gaseous Rh(CH3CH(CH3)O)F5 by ωB97M-V//ωB97X-D3(BJ) (remark: spin-contaminated; a ground state's spin is unsure; a species has a lower, rearranged form) → energy of the quartet relative to the doublet 2.2 kJ/mol